•N≡Si2Ga dangling bond with an added H, near the interface of Si3N4 on polar-face GaN, 1.4 Å into the amorphous Si3N4 from interface 1, the Ga face, (0001), of GaN against Si3N4 by HSE06 (remark: one site in one model; the carrier is trapped on other atoms nearby; a lower structure may be missing; a form with H as a separate proton is probably lower; not checked against measurements) → binding energy (positive if bound) relative to interstitial H 1.8 Å into the amorphous Si3N4 (Fermi level at the VBM of GaN) -1.57 eV